Simulation summary

- hexagonal Ir3Ca5O12 (space group P-62m), Bi-for-Ir substitution, 1 in 6: r²SCAN+SOC (remark: doubtful: it includes the strain energy of another functional's geometry) energy of substitution 0.2 eV
- PdCrP(10-10) (space group P-62m), 21.9 Å film: r2SCAN electron work function 4.4 eV
- BiSrAs(001) (space group Cmcm), 6.5 Å film: HSE06 (remark: doubtful: it includes the strain energy of another functional's geometry) specific surface energy 0.6 J/m2
- VNiO4 (space group C2/c): BLYP maximum local spin moment 0.744 μ_B
- GaCuSrN(100) (space group P4/nmm), 15.0 Å film: rev-vdW-DF2 electron work function 3.0 eV
- SnCuCa (space group P31m), Ca_i^0 center, 27-atom cell: PBEsol DOS within ~0.4 eV of E_F 0.446 states/eV per atom
- Nb5Ta3As3P5 (space group Cm), V_Nb^0 center (next to 4 As and 2 P), 32-atom cell, from the pure elements: N12 (remark: doubtful: it includes the strain energy of another functional's geometry) formation enthalpy 4.6 eV
- V4W3Mn (space group P4/mmm), (110) surface, 8.5 Å film: PBEsol specific surface energy 3.2 J/m2